{"compound": "ordered YAl0.5In0.5I4", "space_group": "P-1", "method": "LDA", "volume [Å3/atom]": 38}
{"compound": "Mg2La3ScZr2O2", "space_group": "Fmmm", "method": "MACE-MPA-0 (machine-learned potential)", "volume [Å3/atom]": 22}
{"compound": "ordered Si0.5Ge0.5", "space_group": "P-3m1", "method": "r²SCAN", "volume [Å3/atom]": 21}
{"compound": "ordered SnSSe0.5Te0.5", "space_group": "P3m1", "system": "+1% [1-100] uniaxial strain", "method": "HSE06+D3(BJ)", "volume [Å3/atom]": 24}
{"compound": "In6P4SbAs", "space_group": "Cm", "method": "Hartree-Fock", "volume [Å3/atom]": 29}
{"compound": "BiGa2Al3As6", "space_group": "P3m1", "method": "HSE06", "volume [Å3/atom]": 25}
{"compound": "Cd2ScPd2", "space_group": "C2/m", "method": "MACE-MPA-0 (machine-learned potential)", "remark": "doubtful", "volume [Å3/atom]": 18}
{"compound": "CaIn2O4", "space_group": "Cmcm", "system": "(100) plane strained biaxially by +1.5%", "method": "r²SCANh", "volume [Å3/atom]": 13}
{"compound": "SrPdSb", "space_group": "P-6m2", "system": "+1% [1-100] uniaxial strain", "method": "LAK", "volume [Å3/atom]": 28}
{"compound": "ordered AlAs0.25Sb0.75", "space_group": "P3m1", "system": "+3% [0001] uniaxial strain", "method": "PBEsol", "volume [Å3/atom]": 28}
{"compound": "ordered Hf0.5Ti1.5N", "space_group": "Imma", "method": "optB88-vdW", "volume [Å3/atom]": 13}
{"compound": "LiCu3SSe", "space_group": "P3m1", "method": "LDA", "volume [Å3/atom]": 19}